With PBEsol ΔSCF on r2SCAN+rVV10 geometries, we obtain for a Cl atom (bonded to Cl, and to Hf of the surface) of intact adsorbed Cl2 on bare monoclinic-phase HfO<sub>2</sub> (001) substrate (coverage 0.95 per nm²) (remark: its lab check passed, but had no case like this; the surface is metastable, as it has a lower form; partly dissociated, with a bond stretched by over 18%; at best metastable, as a reacted form is lower; a bond of the surface opens) a core-level Cl 2p3/2 binding energy (from the vacuum level of the adsorbate-free surface, calibrated to one measured line) of 204.35 eV.

Calculations on a Cl atom (in Cl4Ta; bonded to Ta, and to Ti of the surface; one of 4 alike) of the adsorbed product of the step TaCl5 → TaCl4* + Cl* on bare TiN(100) (coverage 0.86 per nm²) with RPBE ΔSCF on r2SCAN+rVV10 geometries (remark: its lab check passed, but had no case like this; the product may have lower forms) yield a core-level Cl 2p3/2 binding energy (from the Fermi level, calibrated to one measured line) of 199.46 eV.

Calculations on a Cl atom (in Cl4W; bonded to W) of the adsorbed product of the step WCl5 → WCl4* + Cl* on Rh(111) (clean surface) (coverage 1.01 per nm²) with r2SCAN ΔSCF on r2SCAN+rVV10 geometries (remark: its lab check passed, but had no case like this; the product may have lower forms) yield a core-level Cl 2p3/2 binding energy (from the Fermi level, calibrated to one measured line) of 198.22 eV.

With HSE06 ΔSCF on r2SCAN+rVV10 geometries, we obtain for a Cl atom (in Cl3V; bonded to V; accepting an H bond from O; one of 2 alike) of the adsorbed product of the step O-H* + VCl4 → O-VCl3* + HCl on silanol-terminated SiO<sub>2</sub> (α-cristobalite, (101) face) with 4.9 single ≡Si–OH sites per nm² (coverage 0.61 per nm²) (remark: its lab check passed, but had no case like this; the product may have lower forms) a core-level Cl 2p3/2 binding energy (from the vacuum level of the adsorbate-free surface, calibrated to one measured line) of 204.67 eV.

With r2SCAN ΔSCF on r2SCAN+rVV10 geometries, we obtain for a Cl atom (in Cl4Si2; bonded to Si, and to Si of the surface; Cl-Si 2.41 Å, Cl-surface Si 2.15 Å; one of 2 alike) of reacted Si2Cl6 (split into Cl4Si2 (on N and Si) and 2 × Cl (on Si)) on clean β-Si<sub>3</sub>N<sub>4</sub>(0001) surface (coverage 0.67 per nm²) (remark: its lab check passed, but had no case like this; the surface is metastable, as it has a lower form; other products may be lower) a core-level Cl 2p3/2 binding energy (from the vacuum level of the adsorbate-free surface, calibrated to one measured line) of 205.57 eV.

Calculations on a Cl atom (in Cl2Ga; bonded to Ga, and to Si of the surface) of reacted GaCl3 (split into Cl2Ga (on Co and Si) and Cl (on Co and Si)) on CoSi<sub>2</sub>(111) (bare, Si-Co-Si termination) (coverage 0.91 per nm²) with r2SCAN ΔSCF on r2SCAN+rVV10 geometries (remark: its lab check passed, but had no case like this; other products may be lower) yield a core-level Cl 2p3/2 binding energy (from the Fermi level, calibrated to one measured line) of 198.69 eV.